Computed values

- aqueous half-reaction [Fe(NH3)3(H2O)3]³⁺ + e⁻ ⇌ [Fe(NH3)3(H2O)3]²⁺: PBE0-D3(BJ)/SMD//B3LYP-D4 with no outer waters and a literature proton hydration energy (remark: the same calculation in ωB97M-V/SMD missed its lab check; the method's mean absolute error on like measurements is 0.38 V) standard reduction potential vs SHE 1.20 V
- (111)-oriented CoSi2 with a bare surface ending in the atomic planes Si, Co, Si, As atom (bonded to 3 H, and to Co of the surface) of intact adsorbed AsH3, adsorbed at a surface density of 0.91 × 10¹⁴ per cm²: r2SCAN on r2SCAN+rVV10 geometries Bader charge of As (ground state) 0.78 e, Bader charge of As (with the core hole, counting its charge) 0.42 e, adsorbate's gain of Bader electrons with the core hole (which overstates the charge transfer) 0.77
- bare a-InGaZnO4, surface Zn atom (bonded to 3 O, and to N of the adsorbate; 1.5 Å below the adsorbate-free surface's top heavy atom) beside intact adsorbed trisilylamine, adsorbed at a surface density of 0.86 × 10¹⁴ per cm²: HSE06 ΔSCF on r2SCAN+rVV10 geometries (remark: its lab check passed, but had no case like this; one small patch, and a learned potential made the glass; its calibration, in a metal, may not carry over; at best metastable, as a reacted form is lower) core-level Zn 2p3/2 binding energy (from the vacuum level of the adsorbate-free surface, calibrated to one measured line) 1027.56 eV
- e + SiH2(NiPr2) → H + SiH(NiPr2)+ + 2e (dissociative ionization, gas phase): CCSD(T)//ωB97X-D3(BJ) (remark: not checked against measurements) thermochemical threshold energy at 0 K 9.84 eV
- m-Hf0.5Zr0.5O2 (001) slab in vacuum (P21/c, 4 cation layers), alternating planes of hafnium and zirconium, uptake of 2 H2O per 27 Å² cell on each face: LDA on r2SCAN+rVV10 geometries (remark: not checked against measurements) energy relative to the bulk monoclinic (P21/c) phase and free H2O at 0 K -163.7 meV per cation, energy of the crystal that it was cut from relative to the bulk monoclinic (P21/c) phase 0.3 meV per cation
- the gas-phase reaction BH3(AsH3) → BH3 + AsH3: PBE0-D3(BJ) (remark: this method missed its lab check) bond dissociation enthalpy at 298 K 84.1 kJ/mol, reaction entropy at 298 K and 1 bar 136 J/(mol K)
- surface reaction CH2(ads) + O(ads) → CH(ads) + OH(ads) on Mo(110): optB88-vdW//rev-vdW-DF2 (remark: the same calculation in rev-vdW-DF2 missed its lab check) activation barrier from the separately adsorbed reactants 1.17 eV
- adsorbed CO2 on clean RuAl(110), adsorbed without dissociation, 1.00/nm²: r2SCAN+rVV10 shortest bond from adsorbate O to surface Ru 2.18 Å, shortest bond from adsorbate C to surface Ru 2.03 Å, largest change in C-O bond length on adsorption 0.085 Å
- gas-phase reaction W(NtBu)2(OtBu)2 → W(NtBu)2(OtBu) + OtBu: a collision-limit estimate on ωB97M(2)//PBE0-D3(BJ) (remark: not checked against measurements) log10 of an upper bound on the high-pressure rate constant in s⁻¹ (200 °C) -26.9, log10 of an upper bound on the high-pressure rate constant in s⁻¹ (300 °C) -18.4, log10 of an upper bound on the high-pressure rate constant in s⁻¹ (400 °C) -12.4
- wurtzite Al0.75Sc0.25N with Hf on 6.25% of the cation sites and compensating vacancies on 2.08% of the cation sites, stress-free, one quasi-random Al32Sc12Hf3N48 cell: r2SCAN static permittivity perpendicular to c (at fixed strain) 9.49, static permittivity along c (at fixed strain) 14.98
- Ti(OMe)4 adsorbed on fluorinated α-Al2O3(0001), with 15.3 bridging F per nm², adsorbed without dissociation, 0.73/nm²: RPBE-D3//r2SCAN+rVV10 (remark: not checked against measurements; counts from the monomer, though the vapour can be largely dimers) adsorption energy (negative if bound) -0.53 eV
- aqueous-phase scission of the germanium–oxygen bond in Ge(OH)3-OGe(OH)3 (a molecular model for GeO2) by NH3, 3 additional explicit water molecules, 1 M etchant, associative mechanism: ωB97M-V/C-PCM//B3LYP-D4 (remark: this method missed its lab check) Gibbs energy barrier at 25 °C (largest rise from the reactants or any minimum reached first) 57.4 kJ/mol, log10 of the Eyring rate per bond in s⁻¹ (25 °C, 1 mol/L of etchant) 2.7
- a shorted capacitor of polar (Pca21) Hf0.5Zr0.5O2 (001) between Hf(0001) electrodes, 8 cation planes thick, ordered alloy, hcp Hf strained to fit the film, abrupt single-domain model, polarization counted from cubic fluorite, planes counted from the interface that the polarization points away from: r2SCAN+rVV10 (remark: not checked against measurements; the electrode is strained by up to 5.1%) density of states at the Fermi level in cation plane 7 0.022 per eV per cation, density of states at the Fermi level in cation plane 8 0.28 per eV per cation
- bond scission of adsorbed HCHO that gives HCO* and H* on ruthenium (10-11): optB88-vdW//rev-vdW-DF2 (remark: not checked against measurements) reaction energy (each species adsorbed separately) -0.47 eV
- β-Si3N4(0001) with 6.0 NH2 and 6.0 NH per nm², band of the symmetric C-H stretch of CH3 bonded to Si (one mode per cell) at the reacting site after the step N-H* + SiMe2(NMe2)2 → N-SiMe(NMe2)2* + CH4, 1.5 nm² cell: rev-vdW-DF2 (remark: not checked against measurements; the product may have lower forms) infrared intensity (per cell, field normal to the surface) 4.9 km/mol
- O vacancy with two H inside, in amorphous GaZnO (cation ratio Ga:Zn = 5:1), n-type limit (E_F at the CBM), references ½O2 and ½H2: r2SCAN (remark: a learned potential made the glass; not checked against measurements) standard deviation over sites of the formation energy (charge +2) 0.57 eV, standard deviation over sites of the formation energy (charge 0) 0.63 eV
- bare W(110), tetrakis(dimethylamido)zirconium adsorbed on a full inhibitor layer of butanethiol (bound by BuSH → C4H9* + S* + ½ H2; 2.7 per nm²), 1.48 nm² cell, gas at 10 Pa: transition-state theory on r2SCAN+rVV10 (remark: not checked against measurements; with estimated vibrations) log10 of the equilibrium fractional coverage by the intact molecule, ignoring reactions (250 °C) -10.5
- bare Al(111), reaction Hf(NMe2)4 → Hf(NMe2)3* + NMe2* (dissociative adsorption), 1.10 nm² cell: rev-vdW-DF2//r2SCAN+rVV10 (remark: not checked against measurements) adsorption energy before reaction (negative if bound) -1.76 eV, reaction energy (from the separated reactants to the product) -1.21 eV, reaction energy (from the separated reactants to the product, at the best site found) -1.40 eV
- gas-phase dissociation SnCl4(OMe2) → SnCl3(OMe2) + Cl: PBE0-D3(BJ)//ωB97X-D3(BJ) (remark: not checked against measurements) bond dissociation energy at 0 K 3.36 eV
- *Ti(NH)Br2 → *Ti(NH)Br + *Br on the N/Ti-terminated TiN(100) facet: optB88-vdW//rev-vdW-DF2 (remark: this method puts whole depositions too far uphill) reaction energy (each species adsorbed separately) 0.84 eV
- Ni(CH3NC(CH3)NCH2)* dissociating to Ni* + CH3NC(CH3)NCH2* on NiSi(111) terminated by both Ni and Si: RPBE//rev-vdW-DF2 (remark: this method puts whole depositions too far uphill) reaction energy (each species adsorbed separately) 0.39 eV
- alpha-quartz SiO2 (space group P3221), As on Si's site next to Ga on Si's site, charge 0: r2SCAN Bader charge of O (one atom 4.6 Å from the defect's centre) -1.63 e
- polar orthorhombic (Pca21) Hf0.5Zr0.5O2 with Cr on 12.5% of the cation sites and compensating vacancies on 3.12% of the O sites, stress-free, one quasi-random Hf14Zr14Cr4O62 cell: r2SCAN (remark: not checked against measurements) mean optical permittivity 4.94
- reaction Al(C2H5)F2* → Al(C2H5)F* + F* on γ-TiAl(110): non-spin-polarized r2SCAN+rVV10//rev-vdW-DF2 in VASP (remark: the same calculation in rev-vdW-DF2 missed its lab check; these minima needn't be the lowest) forward barrier from the local minimum just before the transition state 0.718 eV, reverse barrier from the local minimum just after the transition state 0.196 eV